Computed values

Task: estimate the hybrid DFT (HSE06) result for Rb2(N3)I (I4/mmm).
Answer: theoretical band gap 5.64 eV

Q: What does r2SCAN+D4 give for CH₃O₂N (P1̄, triclinic)?
A: The theoretical band gap is 6.47 eV.

Q: What does DFT (LDA) give for LaBeSi (P6̄m2, hexagonal)?
A: The theoretical band gap is 0.00 eV.

Q: What does DFT (r2SCAN) give for CsAsTeO₆ (P312, trigonal)?
A: The theoretical band gap is 3.71 eV.